Calculated properties

compound & symmetry & case & method & remark & result \\
\hline
GeSi$_{3}$ & P2/m, monoclinic & neutral Si vacancy defect (VSi) (next to 4 Si), 32-atom host supercell, Ge-rich regime & GGA-PBE & - & ΔE$_{f}$ 3.48 eV \\
NbC (columbium carbide) & F-43m, cubic & (110) surface, 5.1 Å thick film & GGA-PBE & - & mean nearest-neighbour distance 2.037 Å; geometric slab thickness excluding atomic radii 3.547 Å; minimum interatomic distance 2.018 Å \\
HfZr2S6 & P-3m1 & (11-20) surface, 9.4 Å film & GGA-PBE & doubtful: it includes the strain energy of another functional's geometry & γ$_{surf}$ -0.23 J/m2 \\
In2CS & R3m & (11-20) surface, 7.7 Å film & GGA-PBE & - & ionization potential 4.92 eV \\